Simulation summary

r2SCAN meta-GGA gives hexagonal Y3Mn2C6 (P6_3/m) a N(EF) of 0.19 per eV per atom. r2SCAN meta-GGA predicts that cubic Cs2KRhH6 (Fm-3m) has a Cs-site Vzz of 0.00 ×10²¹ V/m², a K-site Vzz of 0.00 ×10²¹ V/m², a Rh-site Vzz of 0.00 ×10²¹ V/m², a H-site Vzz of 1.08 ×10²¹ V/m², an EFG asymmetry parameter η at the H site of 0.00 and a magnitude of CQ(H) of 0.075 MHz. r2SCAN + spin-orbit coupling predicts that triclinic CeHf7O16 (P-1) has a spin splitting ΔEVB of 0.00 meV, a linear-in-k valence-band spin-splitting parameter of 0.00 eV Å, a spin-orbit-induced spin splitting in the conduction band of 0.00 meV and a linear spin-splitting coefficient of the conduction band of 0.00 eV Å. r2SCAN+rVV10 predicts that Cs2Gd2TeS3 (P3m1) has a me* (DOS) of 1.0 m_e, an effective density of states in the conduction band at 300 K of 2.6e+19 cm^-3, an energy offset of the next same-spin conduction band of 0.01 eV, a valence-band hole effective mass of 0.86 m_e, an effective hole mass for density of states calculations of 1.9 m_e and a Nv at 300 K of 6.5e+19 cm^-3. r2SCAN+rVV10 gives trigonal RbNaPbCl6 (P312) an E_above_hull of 54 meV per atom, a cohesion energy of 2.94 eV/atom, a D_calc of 3.05 g/cm³ and a spin-orbit-corrected formation energy per atom of -1.482 eV/atom. r2SCAN+rVV10 predicts that BaZnP (C2/m) has an average partial charge on barium by Bader partitioning of 1.30 e, an average partial charge on zinc by Bader partitioning of 0.11 e and an average partial charge on phosphorus by Bader partitioning of -1.41 e. r2SCAN+U gives hexagonal NaPuO2(CO3) (P6_3/mmc) an E_above_hull of 13 meV per atom and a D_calc of 5.84 g/cm³. r2SCAN meta-GGA predicts that cubic RbNa4Cu3F12 (Im-3) has a local magnetic moment on Cu of 0.51 μB and a local magnetic moment on F of 0.04 μB. r2SCAN meta-GGA predicts that tetragonal Mg3Ag7Ga2 (I4/mmm) has an Ag-4d N(EF) per eV per Ag atom of 0.039, a Ga-4s N(EF) per eV per Ga atom of 0.073 and a Ga-4p N(EF) per eV per Ga atom of 0.54. r2SCAN+U gives monoclinic BaPu(PO4)2 (C2/m) a valence band edge splitting ΔEv between spin channels of 0.34 eV and a fully spin-polarised energy range at the bottom of the conduction band of 0.94 eV. r2SCAN meta-GGA gives tetragonal V3Si2 (P4/mbm) a logarithmic derivative of the magnetic moment with respect to volume of 8.13 and a B of 180 GPa. r2SCAN meta-GGA predicts that orthorhombic La2Pd2Cu (Immm) has a plasma energy ħω_p of 3.86 eV, an RMS Fermi velocity of 4.09 ×10⁵ m/s, a product of electrical resistivity ρ and carrier mean free path λ of 14.8 ×10⁻¹⁶ Ω m², a minimum unscreened plasma frequency of 3.32 eV, a largest principal plasma frequency of 4.19 eV and a ρ0λ along the best axis of 12.5 ×10⁻¹⁶ Ω m². r2SCAN+U+rVV10 predicts that triclinic V3TeI4Br3 (P1) has a Curie point Tc of 60 K, a mean-field ordering temperature of 217 K, a Weiss temperature of 215 K and a magnon bandwidth W of 97 meV. r2SCAN+rVV10 predicts that RbAuNpTe3 (Cmcm) has a mean atomic volume of 33.2 Å^3/atom. r2SCAN meta-GGA gives orthorhombic Mg2Pd3Pt3 (Pmmm) a bulk elastic modulus of 172 GPa. r2SCAN meta-GGA predicts that AlB2-type LuB2 has a closest B–B contact distance of 1.86 angstrom and a Lu–B nearest-neighbor distance of 2.62 angstrom. r2SCAN meta-GGA predicts that Cu2Mg3(AsO4)3 (C2/c) has a stiffness matrix element C44 of 25.1 GPa, a stiffness matrix element C55 of 58.2 GPa, a stiffness matrix element C66 of 58.1 GPa, a stiffness matrix element C15 of 34.0 GPa, a stiffness matrix element C25 of 13.0 GPa and a stiffness matrix element C35 of -11.5 GPa. r2SCAN meta-GGA gives monoclinic Rb3Ca2PaO6 (C2/m) a me* (DOS) of 14 m_e, an effective density of states in the conduction band at 300 K of 1.3e+21 cm^-3, a spacing of the two lowest CBs of 0.50 eV, a valence-band hole effective mass of 4.4 m_e, an effective hole mass for density of states calculations of 6.7 m_e and a Nv at 300 K of 4.4e+20 cm^-3. r2SCAN meta-GGA gives RaLuF5 (C2/c) an electron mass 11° off the [10−1] direction of 0.45 m_e, a me*[010] of 0.46 m_e and an electron mass 5° off the [101] direction of 0.48 m_e. r2SCAN meta-GGA gives tetragonal Ag2AlSn (P4/mmm) an interband ε2 at 3 eV of 9.6 and an interband ε2 at 5 eV of 3.1. r2SCAN meta-GGA predicts that rhombohedral SrCa2LaAu4 (R-3m) has a spectral position of the reflectivity minimum of 460 nm and a reflectance at the local minimum of the reflection spectrum of 15 %. r2SCAN meta-GGA gives hexagonal Nb2PtAl3 (P6_3/mmc) a heat of formation of -0.77 eV/atom. r2SCAN meta-GGA predicts that SrZrP2 (R3m) has a N(EF) of 0.12 per eV per atom. r2SCAN meta-GGA gives orthorhombic La7Co2In3 (Cmmm) an ε1 at 633 nm of -2.1 and an imaginary part of the dielectric constant at a wavelength of 633 nm of 18. r2SCAN meta-GGA predicts that trigonal RhPtBi2 (P-3m1) has a Rh-site Vzz of -3.07 ×10²¹ V/m², an EFG asymmetry parameter η at the Rh site of 0.00, a Bi-site Vzz of 12.2 ×10²¹ V/m², an EFG asymmetry parameter η at the Bi site of 0.00, a magnitude of CQ(Bi) of 124 MHz and a highest ν_NQR(Bi) of 20.7 MHz. r2SCAN+rVV10 gives rhombohedral NaCaCl3 (R-3) a heat of formation of -2.53 eV/atom. r2SCAN+rVV10 gives Ca3Te2Se (P-3m1) a stiffness matrix element C11 of 82.4 GPa, a stiffness matrix element C12 of 23.0 GPa, a stiffness matrix element C13 of 29.8 GPa, a stiffness matrix element C33 of 76.0 GPa, a stiffness matrix element C44 of 37.3 GPa and a stiffness matrix element C14 of 9.2 GPa. r2SCAN+rVV10 predicts that monoclinic Tl3La2AcTe6 (C2/m) has an E_above_hull of 10 meV per atom, a cohesion energy of 4.19 eV/atom, a D_calc of 6.83 g/cm³ and a spin-orbit-corrected formation energy per atom of -1.283 eV/atom. HSE06 hybrid DFT gives monoclinic InTeBr (P2_1/c) a computed band-gap energy of 2.52 eV. r2SCAN+rVV10 predicts that monoclinic C6H6Cl2KNO3S (P2_1/c) has a stiffness matrix element C46 of -0.8 GPa. r2SCAN+U predicts that VSb(PO4)2 (P21/m) has a m* of holes at 4° from the a-axis of 23 m_e and a mh* along b of 40 m_e. r2SCAN+U predicts that rhombohedral PbCo2SbO6 (R3) has an E_above_hull of 64 meV per atom, a D_calc of 6.56 g/cm³ and a spin-orbit-corrected formation energy per atom of -1.366 eV/atom.